First-principles data

Compound	Case	Functional	Remark	Result
amorphous In-Ga-Zn oxide (In:Ga:Zn = 1:2:1)	O atom (bonded to 1 In and 2 Ga; 3.31 Å from the defect) at an O vacancy holding one H (charge +1; as H on metal; the missing O was bonded to 1 In, 1 Ga and 1 Zn; nearest metals Ga at 1.7 Å, Zn at 1.9 Å, In at 2.9 Å, Zn at 3.5 Å and Ga at 3.5 Å)	LAK on r²SCAN geometries	such values missed their lab check; a learned potential made the glass; includes a lasting rearrangement of the glass	¹⁷O quadrupole coupling constant (C_Q) 5.13 MHz
amorphous In-Ga-Zn oxide (In:Ga:Zn = 2:2:1)	O atom (bonded to 1 In, 1 Ga and 1 Zn at 1.86 to 2.19 Å), defect-free, quenched sample 8	r²SCAN with semicore states	such values missed their lab check; a learned potential made the glass	¹⁷O quadrupole coupling constant (C_Q) 5.94 MHz
amorphous ternary oxide containing gallium and zinc in a mole ratio of 2 to 1	O atom (bonded to 2 Ga and 1 Zn at 1.85 to 1.99 Å), defect-free, quenched sample 2	HSE06 on r²SCAN geometries	such values missed their lab check; a learned potential made the glass	¹⁷O quadrupole coupling constant (C_Q) 5.54 MHz
amorphous ternary oxide containing indium and gallium in a mole ratio of 1 to 2	O atom (bonded to 1 In and 3 Ga at 1.89 to 2.55 Å), defect-free, quenched sample 1	LAK on r²SCAN geometries	such values missed their lab check; a learned potential made the glass	¹⁷O quadrupole coupling constant (C_Q) 1.63 MHz
amorphous In-Ga-Zn oxide (In:Ga:Zn = 4:2:3)	O atom (bonded to 2 In and 1 Zn; 3.32 Å from the defect) at an O vacancy (charge +2; the missing O was bonded to 4 In; nearest metals In at 2.3 Å, In at 2.3 Å, In at 2.6 Å, In at 2.6 Å and In at 3.3 Å)	HSE06 on r²SCAN geometries	such values missed their lab check; a learned potential made the glass	¹⁷O quadrupole coupling constant (C_Q) 6.09 MHz
reduced-density amorphous InGaZnO4 (ρ = 5.53 g cm⁻³)	O atom (bonded to 2 Ga and 1 Zn; 2.62 Å from the defect) at interstitial H (charge -1; as H on metal; nearest metals Ga at 1.7 Å, Ga at 2.0 Å, Zn at 2.9 Å, Ga at 2.9 Å and Ga at 3.4 Å)	LAK on r²SCAN geometries	such values missed their lab check; a learned potential made the glass; usually not the lowest form at this charge; includes a lasting rearrangement of the glass	¹⁷O quadrupole coupling constant (C_Q) 4.37 MHz
amorphous Ga-Zn oxide (Ga:Zn = 1:5)	O atom (bonded to 1 Ga and 3 Zn at 1.91 to 2.03 Å), defect-free, quenched sample 1	HSE06 on r²SCAN geometries	such values missed their lab check; a learned potential made the glass	¹⁷O quadrupole coupling constant (C_Q) -1.91 MHz
amorphous InGaZnO_x (In/Ga/Zn molar ratio 1/1/4)	O atom (bonded to 1 In, 1 Ga and 1 Zn; to 2 In, 1 Ga and 1 Zn without the defect; 3.04 Å from the defect) at an O vacancy holding two H (charge 0; as two H on metals; the missing O was bonded to 1 Ga and 2 Zn; nearest metals Zn at 1.8 Å, Zn at 1.9 Å, Ga at 2.4 Å, Zn at 3.3 Å and Ga at 3.3 Å)	HSE06 on r²SCAN geometries	such values missed their lab check; a learned potential made the glass	¹⁷O quadrupole coupling constant (C_Q) 4.47 MHz
a-Ga2O3	O atom (bonded to 3 Ga; 3.44 Å from the defect) at an O vacancy (charge 0; the missing O was bonded to 3 Ga; nearest metals Ga at 1.5 Å, Ga at 1.6 Å, Ga at 2.2 Å, Ga at 3.4 Å and Ga at 3.5 Å)	LAK on r²SCAN geometries	such values missed their lab check; a learned potential made the glass	¹⁷O quadrupole coupling constant (C_Q) 5.37 MHz
amorphous InGaZnO_x (In/Ga/Zn molar ratio 3/1/1)	O atom (bonded to 2 In and 2 Ga at 1.93 to 2.27 Å), defect-free, quenched sample 1	HSE06 on r²SCAN geometries	such values missed their lab check; a learned potential made the glass	¹⁷O quadrupole coupling constant (C_Q) 2.78 MHz
amorphous ternary oxide containing indium and zinc in a mole ratio of 1 to 2	O atom (bonded to 1 In and 3 Zn; 3.74 Å from the defect) at interstitial H (charge -1; as a hydroxyl; nearest metals Zn at 2.5 Å, Zn at 2.5 Å, In at 2.5 Å, Zn at 2.6 Å and Zn at 2.8 Å)	r2SCAN	such values missed their lab check; a learned potential made the glass; metals trap two of the electrons, and in HSE06 such forms are almost never as stable as charge +1	¹⁷O quadrupole coupling constant (C_Q) 2.17 MHz; electric field gradient asymmetry parameter 0.52
amorphous InGaZnO_x (In/Ga/Zn molar ratio 5/1/3)	O atom (bonded to 1 In and 3 Zn; 3.59 Å from the defect) at interstitial H (charge -1; as a hydroxyl; nearest metals Ga at 2.4 Å, Ga at 2.5 Å, In at 2.6 Å, Zn at 3.0 Å and In at 3.1 Å)	LAK on r²SCAN geometries	such values missed their lab check; a learned potential made the glass; it may ionize in a larger cell; metals trap two of the electrons, and in HSE06 such forms are almost never as stable as charge +1; includes a lasting rearrangement of the glass	¹⁷O quadrupole coupling constant (C_Q) 2.28 MHz
amorphous InGaZnO_x (In/Ga/Zn molar ratio 1/1/2)	O atom (bonded to 1 In, 1 Ga and 2 Zn at 1.91 to 2.36 Å), defect-free, quenched sample 3	HSE06 on r²SCAN geometries	such values missed their lab check; a learned potential made the glass; the sign means little, as η is near 1	¹⁷O quadrupole coupling constant (C_Q) 3.54 MHz
amorphous In-Ga oxide (In:Ga = 2:1)	O atom (bonded to 2 In and 1 Ga at 1.86 to 2.12 Å) (the higher in coupling of 2 such), defect-free, quenched sample 2	HSE06 on r²SCAN geometries	such values missed their lab check; a learned potential made the glass	¹⁷O quadrupole coupling constant (C_Q) 5.54 MHz
amorphous InGaZnO_x (In/Ga/Zn molar ratio 3/1/2)	O atom (bonded to 3 In and 1 Zn; 3.43 Å from the defect) at an O vacancy (charge 0; the missing O was bonded to 3 In and 1 Zn; nearest metals Zn at 1.5 Å, In at 2.0 Å, In at 2.4 Å, In at 2.7 Å and In at 3.4 Å)	LAK on r²SCAN geometries	such values missed their lab check; a learned potential made the glass; includes a lasting rearrangement of the glass	¹⁷O quadrupole coupling constant (C_Q) -1.46 MHz
amorphous ternary oxide containing gallium and zinc in a mole ratio of 1 to 2	O atom (bonded to 1 Ga and 2 Zn at 1.80 to 1.96 Å), defect-free, quenched sample 2	r²SCAN with semicore states	such values missed their lab check; a learned potential made the glass	¹⁷O quadrupole coupling constant (C_Q) 5.68 MHz